Calculated properties

alpha-Al2O3 (R-3c), Si on Al's site next to Zr on Al's site, charge +1, spin 1/2, about C1 symmetry, nucleus: Al with 6 O at 1.83 to 2.03 Å, 3.53 Å from the atom with the most spin
functional: HSE
remark: this charge is never the stable one; the isotropic part lacks core polarization
principal ²⁷Al hyperfine coupling of smallest magnitude: 25.4 MHz
aluminum-27 A-tensor principal value ranked second by magnitude: 25.6 MHz
largest-magnitude principal value of the ²⁷Al hyperfine tensor: 29.5 MHz